DFT (r2SCAN) gives SrCa$_4$O$_5$ (R$\bar{3}$m) (carriers: electrons, per-atom: 0.1) a SC transition temperature (r2SCAN, electron-doped, 0.1 e⁻/atom) of 0.0 K, a T$_c$ (anisotropic, r2SCAN, 0.1 e⁻/atom doping) of 0.0 K, a r2SCAN λ$_{ep}$ at 0.1 e⁻/atom doping of 0.26 and a logarithmic average phonon frequency ω$_{log}$ at a doping of 0.1 electrons per atom in r2SCAN of 32.6 meV.